compound & space group & case & functional & result \\
\hline
Al7BN8 & Cm, No. 8 & Ir dopant on an Al site, alloy with ordered site occupancy, 4b crystallographic site with 4 adjacent nitrogen atoms, 1.90 Å away on average & DD-RSH-CAM & distance from the Ir atom to its nearest neighbour, N (charge +1) 1.94 Å; displacement of the Ir atom from the lattice site (charge +1) 0.23 Å; distance from the Ir atom to its nearest neighbour, N (charge 0) 2.05 Å; displacement of the Ir atom from the lattice site (charge 0) 0.25 Å; distance from the Ir atom to its nearest neighbour, N (charge -1) 2.07 Å; displacement of the Ir atom from the lattice site (charge -1) 0.38 Å \\
wurtzite indium nitride & - & Ir dopant on an In site & DD-RSH-CAM & distance from the Ir atom to its nearest neighbour, N (charge +2) 1.93 Å; displacement of the Ir atom from the lattice site (charge +2) 0.04 Å \\